At the r2SCAN level, Y4AgAu2 (space group R-3m) shows an Im ε_inter at ħω = 0.5 eV of 79, an Im ε_inter at ħω = 0.75 eV of 58, an Im ε_inter at ħω = 1 eV of 35, an Im ε_inter at ħω = 1.25 eV of 21, an Im ε_inter at ħω = 1.5 eV of 13 and an Im ε_inter at ħω = 2 eV of 6.6.

According to HSE06, MgMn3TiO8 (space group C2/m) has a calculated direct gap Eg^dir of 2.41 eV.

According to r²SCAN shifted to the HSE06 gap with spin–orbit coupling, LiBiF4 (space group I41/a) has a no(589 nm) of 1.74 and a c-axis refractive index at 589 nm of 1.76.

In experiments on BeTe (F-43m), the band gap is 2.8 eV (indirect). In experiments on BeTe (zinc blende, F-43m), the smallest direct gap is 4.1 eV (300 K, optical reflection). At the HSE06 level, BeTe (space group P-3m1) shows a calculated direct gap Eg^dir of 3.35 eV, a calculated electronic band gap Eg with SOC included of 2.24 eV and a calculated spin-orbit-corrected direct band-gap energy of 3.02 eV.

At the r²SCAN+rVV10 shifted to the HSE06 gap level, C24H30N2O6 (space group P1) shows a direct absorption onset at α = 1 μm⁻¹ of 4.06 eV, a calculated absorption threshold measured from the band-gap energy of 0.01 eV, a direct absorption onset at α = 10 μm⁻¹ of 4.07 eV, a direct absorption coefficient at 589 nm of 0.00 per μm and a η_max of an ideal 0.5 μm thick solar cell (direct transitions only) of 0.0 %.

According to r²SCAN+U, RbPb2Co2F11 (space group Imm2) has an average QTAIM charge of Rb of 0.94 e, an average QTAIM charge of Pb of 1.64 e, an average QTAIM charge of Co of 1.97 e and an average QTAIM charge of F of -0.74 e.

At the r2SCAN level, MnPt5Ag2 (space group I4/mmm) shows a manganese 3d density of states at the Fermi energy per eV per manganese atom of 0.21, a platinum 5d density of states at the Fermi energy per eV per platinum atom of 0.71 and a silver 4d density of states at the Fermi energy per eV per silver atom of 0.092.

At the r²SCAN+U level, CrAmTeO6 (space group P-31c) shows an absolute value of the spin moment μS at the Cr site (SOC included) of 2.42 μ_B and an absolute value of the spin moment μS at the Am site (SOC included) of 5.32 μ_B.